W15Sb14 (space group P-3m1), NM calculation
functional: r2SCAN+rVV10
V/N: 22.6 Å3/atom

Fe2Ge (space group Pbcm)
functional: r2SCAN+rVV10
V/N: 12.5 Å3/atom

NbAsO3 (space group C2/c)
functional: r2SCAN+rVV10
V/N: 14.0 Å3/atom

MgCd2ZnSi4As8 (space group P-4)
functional: HSE06 hybrid DFT
V/N: 23.2 Å3/atom